When V4Ni3 (space group P6/mmm) is calculated with MACE-MPA-0 (machine-learned potential), the ΔEf is -0.15 eV atom⁻¹.

When CuAlTe₂ (space group P4₂/m) is calculated with PET-OMat-S (machine-learned potential), the ΔEf is -0.23 eV atom⁻¹.

When IrC₆N₆H₃ (space group P3̄1m) is calculated with HSE06, the ΔEf is 0.20 eV atom⁻¹.

We ran rSCAN on Ti₂CrRu (space group Fm3̄m) and found that its ΔEf is -0.38 eV atom⁻¹.

We ran mBEEF on VNi₇ (space group P6̄m2) (remark: doubtful: it includes the strain energy of another functional's geometry) and found that its ΔEf is -0.05 eV atom⁻¹.

We ran r2SCAN on TaNb₂Mo₃ (space group I4/mmm) (ordered, space group I4/mmm, 67% unlike pairs) and found that its ΔEf is -0.15 eV atom⁻¹.

We ran LDA on ZrTiS₄ (space group C2/m) (remark: doubtful: it includes the strain energy of another functional's geometry) and found that its ΔEf is -1.55 eV atom⁻¹.

When In₅AlN₄As₂ (space group P3m1) is calculated with PBEsol, the ΔEf is -0.03 eV atom⁻¹.

We ran MS-PBEl on Sb₄Al₃P₆As (space group R3m) (remark: doubtful: it includes the strain energy of another functional's geometry) and found that its ΔEf is -0.08 eV atom⁻¹.

We ran r2SCAN on CsLiTeBr₄Cl₂ (space group C2) and found that its ΔEf is -1.28 eV atom⁻¹.

We ran MACE-MPA-0 (machine-learned potential) on In₄BiAs₂Sb (space group C222) (C222-ordered) and found that its ΔEf is -0.12 eV atom⁻¹.

When GaSe (space group I4/mmm) is calculated with PET-OMat-S (machine-learned potential), the ΔEf is -0.36 eV atom⁻¹. Experiment gives GaSe (phase not stated) a formation enthalpy of -146.4 kJ/mol (298 K).